PET-OMat-S (machine-learned potential) gives BaPdSn3 in I4mm a ΔHf of -0.64 eV atom⁻¹.